Computed values

Within DFT (PBE), zinc tin nitride(11-20) (R3m) (6.8 Å thin film) is found to have a surface energy per unit area of 1.2 J/m^2.

The (010) surface of NbWMo (Fmm2) (6.8 Å film) was studied in DFT (PBEsol) (remark: doubtful: it includes the strain energy of another functional's geometry), where its surface energy per unit area equals 3.2 J/m^2.

Within DFT (PBEsol), Ni$_3$Fe$_2$(100) (C2/m) (10.7 Å thin film) is found to have an average distance from each atom to its closest neighbor of 2.407 Å, a geometric slab thickness excluding atomic radii of 9.690 Å and a shortest interatomic distance d$_{min}$ of 2.376 Å.

Within DFT (PBE), $\mathrm{P_{Se}}$ in a sheet of tungsten(IV) selenide (1/24 substitution) (remark: doubtful: the k-mesh, or the interpolation on it, may be too coarse) is found to have a work function Φ of 5.1 eV.

Within r2SCAN meta-GGA, $\mathrm{V_{Li}}$ (q = 0) in a sheet of anhydrous lithium hydroxide (cell size N$_{atoms}$ = 24) is found to have a calculated largest E$_g$ near the Fermi energy of 4.396 eV and a calculated ε(lowest unoccupied) − ε(highest occupied) of 0.000 eV.

Within DFT (PBEsol), MoWNbC$_3$(010) (Amm2) (4.4 Å thin film) is found to have a mean density of states in a window of roughly ±0.2 eV centred on E$_F$ of 0.677 states/eV per atom.

Within r2SCAN+D3(BJ), a sheet of CdZn$_3$Cl$_8$ (R-3m) (1L nanosheet) is found to have a formation energy of -1.3 eV per atom.

Within PBE+D3(BJ), P substituting for S in Pt2SSe3 (P3m1) (1 in 4) is found to have an energy of substitution of 0.3 eV.